Simulation summary

## Ti$_8$Ir$_2$Ga (110) (No. 12), 12.3 Å film
DFT (LDA) results
electron work function: 3.02 eV

## γ-LiFeO2 (I41/amd), (001) surface, 4.1 Å film
DFT-PBEsol results
electron work function: 4.79 eV

## La$_3$Bi$_2$Te (010) (No. 71), 9.8 Å film
DFT-r2SCAN results
electron work function: 3.08 eV

## Au$_3$Al$_2$ (100) (No. 62), 11.9 Å film
BLYP results
electron work function: 3.88 eV

## Mg5VO6 (C2/m), (010) surface, 4.5 Å film
LDA+U results
remark: doubtful
electron work function: 2.51 eV

## L12 PdCu3 (Pm-3m), (311) surface, 5.5 Å film
DFT-HSE06 results
remark: doubtful
electron work function: 4.37 eV

## PdAl$_2$ (110) (No. 225), 14.6 Å film
DFT-HSE06 results
electron work function: 4.45 eV

## Mg$_2$YGa$_4$ (001) (No. 15), 8.6 Å film
DFT-HSE06 results
electron work function: 3.93 eV

## Y$_2$Cu$_2$GeSn (11$\bar{2}$0) (No. 156), 6.5 Å film
DFT-HSE06 results
electron work function: 4.11 eV

## InAl5 (P4/mmm), (110) surface, 10.4 Å film
HSE03 results
electron work function: 4.18 eV

## Mn$_5$FeCo$_6$ (010) (No. 65), 6.0 Å film
DFT-PBEsol results
electron work function: 4.82 eV

## NbW$_2$Mo$_4$ (110) (No. 69), 3.9 Å film
DFT-PBEsol results
electron work function: 4.25 eV

## UCuSb$_2$ (100) (No. 129), 6.4 Å film
optB86b-vdW+SOC results
electron work function: 4.07 eV

## WOF$_3$, Ta replacing W in a sheet, 1 in 4
N12 results
electron work function: 5.83 eV

## Y$_3$FeAg, (010)-oriented film, about 8 Å thick (on the ordered crystal's own axes)
DFT-r2SCAN results
electron work function: 2.90 eV

## Ru$_2$Ir (10$\bar{1}$0) (No. 164), 7.0 Å film
DFT (LDA) results
electron work function: 5.10 eV

## Hf$_3$BSe$_3$ (010) (No. 11), 3.6 Å film
DFT-PBEsol results
electron work function: 4.29 eV

## W$_3$Mo$_2$Ge$_2$Si$_8$ (110) (No. 12), 7.8 Å film
DFT-PBEsol results
electron work function: 4.56 eV

## Sc$_3$AuAl$_2$, (110)-oriented film, about 10 Å thick, with In for the outermost Al
HISS+SOC results
electron work function: 4.30 eV

## KAgF$_5$, (100)-oriented film, about 13 Å thick (on the ordered crystal's own axes)
DFT-r2SCAN results
electron work function: 8.83 eV

## VCo2Si3 (R3m), (11-20) surface, 7.5 Å film
optB86b-vdW results
electron work function: 4.86 eV

## PdNi$_2$Ge$_2$ (010) (No. 6), 12.9 Å film
DFT-r2SCAN results
electron work function: 4.75 eV

## Pt5PdCu6 (P2/m), (001) surface, 13.0 Å film
HSE12s results
electron work function: 5.24 eV

## AlB2-type tantalum diboride (10$\bar{1}$1), 12.4 Å film
r2SCAN+SOC results
electron work function: 4.39 eV
lab value: TaB2 (P6/mmm): work function 4.09 eV (298 K)